First-principles data

Q: What does rev-vdW-DF2 give for AlBr3 adsorbed on Al-terminated D023-ZrAl3(110)?
A: The nearest surface Zr distance from adsorbate Al is 2.79 angstrom, the shortest Al(adsorbate)–Al(surface) bond length is 2.82 angstrom, the nearest surface Al distance from adsorbate Br is 2.53 angstrom and the maximum Al–Br bond distance in the adsorbate is 2.61 angstrom.